First-principles data

HSE06 hybrid DFT gives the (100) surface of NiTa2O6 (P42/mnm) (7.1 Å film) a calculated band gap of 3.87 eV.
GW (G₀W₀@r2SCAN) predicts that an ultrathin sheet of Cl2PtS2 (C2/m) (N = 4 layers) has a calculated band gap of 1.82 eV.